Formula	Case	Method	Remark	Result
hydroxylated α-Al2O3(0001) (15.3 bridging OH/nm²)	band of the wag of CH2 bonded to C and Ru (mixed with the bend of OH bonded to two Al; 2 modes per cell) at the reacting site after the step Ru(dmbd)(CO)3 → Ru(dmbd)(CO)2* + CO (dmbd = 2,3-dimethylbutadiene), 1.4 nm² surface cell	r²SCAN+rVV10	the product may have lower forms	share of the named motion in the band 56 %
gallium zinc oxide (amorphous, 2 Ga per 1 Zn)	O atom (bonded to 2 Ga and 2 Zn; 2.98 Å from the defect) at an O vacancy (charge +2; the missing O was bonded to 3 Ga; nearest metals Ga at 2.1 Å, Ga at 2.1 Å, Ga at 2.6 Å, Ga at 2.8 Å and Zn at 2.9 Å)	LAK on r²SCAN geometries	such values missed their lab check; a learned potential made the glass	quadrupole coupling C_Q of ¹⁷O 2.17 MHz
Si	S(Si)–Te(Si) center, charge +1, spin 1/2, about Cs symmetry, nucleus: Si with 4 Si at 2.35 to 2.36 Å, 3.85 Å from the atom with the most spin, mean of 2 alike	PBEsol on HSE06 geometries	probably depends on the cell's size; sensitive to the k-mesh; the isotropic part lacks core polarization	isotropic ²⁹Si hyperfine coupling a -16.0 MHz; axial ²⁹Si hyperfine coupling b (A∥ = a + 2b) -0.45 MHz
dissociation of adsorbed N2H4 into 2 adsorbed NH2 on Mo(110) at a Cl precoverage of 5.3 nm⁻²	supercell area of 1.12 nm²	optB88-vdW//rev-vdW-DF2	the same calculation in rev-vdW-DF2 missed its lab check on clean surfaces' barriers; the layer rearranges into a higher form than its reference, and a lower one may exist; any barrier to entering the layer is left out	energy of the transition state relative to the gas-phase reactant -1.25 eV
gallium zinc oxide (amorphous, 1 Ga per 2 Zn)	Ga atom (bonded to 4 O; 3.94 Å from the defect) at interstitial H (charge -1; as H on metal; nearest metals Zn at 1.7 Å, Zn at 1.8 Å, Zn at 2.7 Å, Zn at 3.0 Å and Zn at 3.3 Å)	r2SCAN meta-GGA	such values missed their lab check; a learned potential made the glass; usually not the lowest form at this charge; includes a lasting rearrangement of the glass	quadrupole coupling C_Q of ⁷¹Ga -19.0 MHz; field-gradient asymmetry η 0.43
indium gallium oxide (amorphous, 3 In per 1 Ga)	O atom (neighbours Ga at 1.93 Å (which has 6 O), Ga at 1.98 Å (5 O), In at 2.24 Å (6 O), In at 2.27 Å (6 O)), defect-free quenched configuration #8	LAK ΔSCF on r²SCAN geometries	not checked against measurements; a learned potential made the glass	core-level O 1s binding-energy shift (relative to its element's mean in the defect-free film) -0.21 eV
reaction CH3CH2OH* + F* → CH3CH2O* + HF* on Rh(111) precovered with 9.9 F per nm²	supercell area of 1.01 nm²	harmonic transition-state theory on optB88-vdW//rev-vdW-DF2	the same calculation in rev-vdW-DF2 missed its lab check on clean surfaces' barriers	log10 of the forward rate constant in s⁻¹ (200 °C, per site at unit coverages) 6.1; log10 of the forward rate constant in s⁻¹ (300 °C, per site at unit coverages) 7.3; log10 of the forward rate constant in s⁻¹ (400 °C, per site at unit coverages) 8.1
amorphous In-Ga-Zn oxide (In:Ga:Zn = 1:4:1)	12 In atoms, defect-free, quenched sample 4	r²SCAN with semicore states	such values missed their lab check, which had only other elements; a learned potential made the glass	mean size of the quadrupole coupling C_Q of ¹¹⁵In (over all) 221 MHz; mean size of the quadrupole coupling C_Q of ¹¹⁵In (over the 3 bonded to 5 O) 277 MHz; mean size of the quadrupole coupling C_Q of ¹¹⁵In (over the 9 bonded to 6 O) 203 MHz